Ru on a Ni site at the Σ5 (310)[001] symmetric tilt grain boundary of CaF2-type NiSi2, substituted for the most compressed Ni atom, one solute atom per 0.92 nm² of grain boundary by DFT-r2SCAN (remark: not checked against measurements) → segregation energy relative to a substitutional site in bulk NiSi2 (negative = favorable segregation) 0.77 eV
P substituting for Ni at the coincidence interface of Si-terminated NiSi2(111) with O-terminated α-quartz SiO2(0001), substituting at the Ni site of greatest compression, areal density one solute per 0.88 nm², 7:4 cell matching, rotation angle 19.1°, SiO2 in-plane strains of 2.4% and 2.4% by DFT-r2SCAN (remark: not checked against measurements; an idealized interface, with no sites tried inside the SiO2; the partner has distorted; may depend strongly on the coverage) → segregation energy relative to a substitutional site in bulk NiSi2 (negative = favorable segregation) -0.44 eV